First-principles data

baddeleyite (ZrO<sub>2</sub>), F-for-O substitution (F<sub>O</sub>), charge 0, spin 1/2, on the O site with 3 Zr at a mean 2.09 Å, about C1 symmetry, nucleus: Zr with 7 O at 2.08 to 2.27 Å, 3.25 Å from the atom with the most spin by hybrid DFT (HSE06) (remark: hardly checked against measurements for such a metal; much of the isotropic part may be the PAW potential's error; the isotropic part is numerically unsure by about 3 MHz; the orbital term is left out, and may be large; the isotropic part lacks core polarization) => isotropic hyperfine parameter a for zirconium-91 27.7 MHz
HfZrO4 (Pc), vacancy of O next to a vacancy of O, polar orthorhombic phase, Hf and Zr in alternate (001) planes, charge -1, spin 1/2, on the O site with 2 Hf and 2 Zr at a mean 2.19 Å and the O site with 2 Hf and 2 Zr at a mean 2.19 Å, about C1 symmetry, nucleus: Zr with 6 O at 2.07 to 2.24 Å, 3.4 Å from the atom with the most spin by hybrid DFT (HSE06) (remark: hardly checked against measurements for such a metal; this charge is never the stable one; much of the isotropic part may be the PAW potential's error; the isotropic part is numerically unsure by about 3 MHz; the orbital term is left out, and may be large; the isotropic part lacks core polarization) => isotropic hyperfine parameter a for zirconium-91 14.6 MHz